First-principles data

1. Hf4TiN5 (I4/m), (001) surface, 6.7 Å film: DFT-HSE06 work function φ 2.1 eV
2. La₃In₃Sc₂O₁₂ (R3, #146): DFT-PBEsol V/N 14 Å³/atom
3. Al₃InSe₄ (Cm, #8): r²SCAN+D3(BJ) reciprocal of the direction-averaged inverse hole effective mass 0.434 mₑ, shear modulus (VRH average) 17.70 GPa, aggregate Young's modulus Y (VRH) 44.25 GPa, ΔE_mix vs. R3m InSe and R3m AlSe 3.587 meV atom⁻¹, ν_VRH 0.250
4. BaCaAuO₂Cl (P2/m, #10): DFT-PBEsol compression modulus 50 GPa